Computed values

crystal	space group	method	nearest-neighbour Ge–O distance [Å]	nearest-neighbour Gd–O distance [Å]
Gd2GeO5	P21/c	DFT (r2SCAN)	1.71	2.27